Formula; Space group; Case; Method; Remark; Griffith mode-I fracture toughness (lowest over the crack front's directions) [MPa m^0.5]; Griffith mode-I fracture toughness (highest over the crack front's directions) [MPa m^0.5]
IrAl3; P63/mmc; cleavage along the (11-20) plane, Na3As prototype; r2SCAN meta-GGA; "this method missed its lab check; leaves out plastic flow and lattice trapping"; 0.59; 0.76
Al2O3; R-3c; cleavage along the (10-11) plane, corundum phase; r2SCAN meta-GGA; "this method missed its lab check; leaves out plastic flow and lattice trapping"; 1.43; 1.44
TiSi2; Cmcm; cleavage on the (010) plane, C49 structure, axes a < c < b; r2SCAN meta-GGA; "this method missed its lab check; leaves out plastic flow and lattice trapping"; 0.89; 0.91
Bi2O2Se; I4/mmm; cleavage along the (101) plane, anti-ThCr2Si2-type structure; r2SCAN meta-GGA; "this method missed its lab check; leaves out plastic flow and lattice trapping"; 0.256; 0.323